Simulation summary

Within binary-encounter-Bethe (BEB) theory on Hartree-Fock orbitals with an ωB97M-V threshold, gaseous Be(OH) (name: hydroxoberyllium) (remark: not checked against measurements) is found to have an ionization rate constant K_iz for Maxwellian electrons at T_e = 2 eV of 3e-16 m³/s, an ionization rate constant K_iz for Maxwellian electrons at T_e = 3 eV of 1.7e-15 m³/s, an ionization rate constant K_iz for Maxwellian electrons at T_e = 5 eV of 7.8e-15 m³/s and an ionization rate constant K_iz for Maxwellian electrons at T_e = 10 eV of 3.2e-14 m³/s.

Within ωB97X-D3(BJ), gaseous RhClBr⁺ (triplet, cation of: bromochlororhodium) (remark: a ground state's spin is unsure) is found to have a Rh Hirshfeld charge of 0.72 e, a Cl Hirshfeld charge of 0.07 e, a Br Hirshfeld charge of 0.21 e, an unpaired spin population on rhodium from Hirshfeld analysis of 1.38, an unpaired spin population on chlorine from Hirshfeld analysis of 0.25 and an unpaired spin population on bromine from Hirshfeld analysis of 0.37.

Within r2SCAN+rVV10, HfI4 adsorbed on a full inhibitor layer of 3-hexyne (bound by hexyne → C6H9* + ½ H2; 3.2 per nm²), less one molecule per cell, on bare ruthenium(0001) (1.57 nm² cell) (remark: it binds more strongly between the inhibitors) is found to have a shortest iodine–hydrogen distance, from the molecule to an inhibitor of 3.19 Å, a height of the precursor's Hf relative to the undisturbed layer's topmost non-H atom of 3.0 Å and a net Bader charge of the adsorbed molecule of 0.03 e.

Within ωB97M-V//ωB97X-D3(BJ), the gas-phase electron-impact dissociative ionization AlH2(SH) + e⁻ → SH⁺ + AlH2 + 2e⁻ (remark: not checked against measurements) is found to have a thermochemical onset at 0 K of 14.57 eV.

the gas-phase reaction Fe(C4H6)(CO)3 → Fe(CO)3 + butadiene (C4H6: butadiene) was studied in CCSD(T)//PBE0-D3(BJ) (remark: not checked against measurements; a large T1 diagnostic), where its DH_298 (bond dissociation enthalpy) equals 316.6 kJ/mol.

Within DFT (PBEsol), O at an interstitial site in C (Fd-3m) (neutral) (remark: from a small supercell, whose images affect the defect strongly) is found to have an O self-force constant along the softest principal axis of 5.1 eV/Å², an on-site force constant of O along the intermediate principal axis of 30.8 eV/Å² and an on-site IFC of O (stiffest axis) of 142 eV/Å².

Within r2SCAN meta-GGA, an O atom (bonded to 1 Ga and 3 Zn; 3.60 Å from the defect) at interstitial H (charge +1; as a hydroxyl; nearest metals Zn at 2.4 Å, Zn at 2.4 Å, Zn at 2.5 Å, Ga at 2.6 Å and Ga at 2.7 Å) in amorphous Ga-Zn oxide (Ga:Zn = 1:1) (remark: such values missed their lab check; a learned potential made the glass; includes a lasting rearrangement of the glass) is found to have a ¹⁷O quadrupolar coupling constant C_Q of 1.82 MHz and an asymmetry parameter of the nuclear quadrupole interaction of 0.26.

The reaction [C11H19O2]* + Mo(CO)6 → [C11H19O2]Mo(CO)5* + CO at a full inhibitor layer of 2,2,6,6-tetramethyl-3,5-heptanedione (enol) (bound by Hthd + OH* → C11H19O2* + H2O; 1.8 per nm²) on a-Al2O3 with a surface OH coverage of 7.2 per nm² (1.11 nm² cell) was studied in HSE06-D3(BJ)//r2SCAN+rVV10 (remark: not checked against measurements; one patch of a glass that a learned potential made; the slab has a lower form), where its apparent activation energy relative to the separated reactants equals 1.56 eV, its activation barrier from the adsorbed state equals 1.99 eV, its E(adsorbed products) − E(separated reactants) equals 0.94 eV and its ΔE_r for non-interacting reactants going to non-interacting products equals 1.15 eV.